Computed values

Formula	Symmetry	System	Theory	Remark	Result
W	Pm-3n	H diffusing interstitially	r2SCAN+rVV10 on rescaled r2SCAN geometries	the same calculation in r2SCAN missed its lab check on activation energies	activation barrier for 3D migration neglecting zero-point vibrational energy 0.29 eV; activation energy for three-dimensional migration including r2SCAN zero-point energy 0.28 eV
MnCl2(10-14) facet	-	reaction Mn* + Cl* + Hacac(g) → Mn(acac)* + HCl(g) at a top Mn atom (originally bonded to 5 Cl), A = 1.58 nm² per surface cell	ωB97M-V//r2SCAN+rVV10	not checked against measurements	reaction energy for uptake of the ligand 0.09 eV
metathesis reaction ScCl3 + AlH3 → ScHCl2 + AlH2Cl in the gas phase	-	-	ωB97X-D3(BJ)	-	Sc-H distance (new bond, first product) 1.79 angstrom; Mayer bond order of the new Sc-H bond in the first product 0.96; q_Hirshfeld(Sc) in product 1 0.71 e; Al-Cl distance (new bond, second product) 2.10 angstrom; MBO of the newly formed Al–Cl bond in product 2 1.18; Hirshfeld partial charge q(Al) in the second product 0.52 e
elementary step Ir(CH2CHCH)(CO)3* + * → Ir(CO)3* + CH2CHCH* on Ir(111)	-	-	harmonic transition-state theory on optB88-vdW//rev-vdW-DF2	the same calculation in rev-vdW-DF2 missed its lab check on barriers	decadic logarithm of the forward rate coefficient in s⁻¹ at 200 °C 12.9; decadic logarithm of the forward rate coefficient in s⁻¹ at 300 °C 12.9; decadic logarithm of the forward rate coefficient in s⁻¹ at 400 °C 12.9; log10 of the site-normalized backward rate constant in s⁻¹ at unit coverages, 300 °C 7.3